an O dangling bond (backed by two Al) near the interface of amorphous Al2O3 on monolayer MoS2 (1.2 angstroms inside the Al2O3 (amorphous) from interface 1) was studied in HISS (remark: one site in one model; shallow levels aren't counted; the defect moves or rebonds away from this site; includes a wider rearrangement of the stack; its depth differs with its charge), where its stable charge q (E_F at the ML MoS2 VBM) equals 1 e and its energetically most favourable defect charge with the Fermi level at the CB edge of a single MoS2 layer equals -1 e.